[transition-state theory on HSE06-D3(BJ)//r2SCAN+rVV10] amorphous Si3N4 with 4.3 NH2 and 4.3 NH per nm², carrying the product of RuO4 → RuO4* (with new covalent bonds), reaction RuO2(μ-O)2* + H2 → RuHO(OH)(μ-O)2*, 1.16 nm² cell, gas at 10 Pa (remark: not checked against measurements; a spin crossing wasn't calculated; its edge-sharing tetrahedra may be unusually reactive; one patch of a glass that a learned potential made; the precursor's own reaction is doubtful; the slab has a lower form; with estimated vibrations): log10 of the rate constant of the reaction from the adsorbed state in s⁻¹ (250 °C) = 4.2
[transition-state theory on optB88-vdW//r2SCAN+rVV10] pristine (100) surface of TiN, reaction [C2H6N]* + Ru(PhEt)(Et-chd) → [C2H6N]Ru(PhEt)* + Et-chd (Ru(PhEt)(Et-chd) = (1-ethyl-1,4-cyclohexadiene)(ethylbenzene)ruthenium) at a full inhibitor layer of bis(dimethylamino)dimethylsilane (bound by SiMe2(NMe2)2 → SiC4H12N* + C2H6N*; 1.1 per nm²), less one molecule per cell,, 1.78 nm² cell, gas at 10 Pa (remark: not checked against measurements; from a constrained structure, not a true saddle; its electronic state is in doubt; with estimated vibrations): log10 of the rate constant of the reaction from the adsorbed state in s⁻¹ (250 °C) = -22.5